| Formula | Symmetry | System | Functional | Remark | Result |
|---|---|---|---|---|---|
| CoPdGe4 | R-3m | - | r2SCAN | - | lattice constant a 4.039 Å; lattice constant c 20.75 Å; density 7.746 g/cm³; mean distance to the nearest neighbour 2.443 Å; shortest distance from Co to its first shell of neighbours 2.390 Å; longest distance from Co to its first shell of neighbours 2.461 Å |
| GaAlS2Se | Cm | +2.4% uniaxial strain along [010] | evGW@r2SCAN | - | computed smallest direct gap 3.869 eV |
| CoPdAgIn | Pmmm | sheared by +4.5% between the [001] and [010] axes | r2SCAN | without LO-TO splitting | highest zone-center phonon 195 cm⁻¹ |
| Ag2GaAlO4 | P-6m2 | - | r2SCAN | without LO-TO splitting | highest zone-center phonon 789 cm⁻¹ |
| Ra2Mg4Se3S3 | C2 | - | PET-MAD-S 1.6 (machine-learned potential) | - | volume 25.8 Å³ per atom |
| MnCoZn4 | P4/mmm | uniaxial strain ε = -3% along [100] | r2SCAN | - | computed band gap 0.00 eV |
| Cu2CdGeSe3Te | Cm | uniaxial strain ε = +1% along [010] | r2SCAN | - | volume 24.5 Å³ per atom |
| In2TeSe | Cm | uniaxially strained by +3% along [010], zero transverse strain | HSE06+D3 | without LO-TO splitting | highest zone-center phonon 210 cm⁻¹ |
| Hf3BN | R3m | - | PBEsol | without LO-TO splitting | highest zone-center phonon 622 cm⁻¹ |
| CuGeBi | F-43m | - | PBEsol | without LO-TO splitting | highest zone-center phonon 129 cm⁻¹ |
| Pb2TiNbO6 | P4/mmm | - | r2SCAN | - | lattice constant a 4.002 Å; lattice constant c 7.998 Å; density 8.443 g/cm³; mean distance to the nearest neighbour 2.140 Å |
| Hf4Cr | I4/m | - | HSE06 | - | bulk modulus 112 GPa |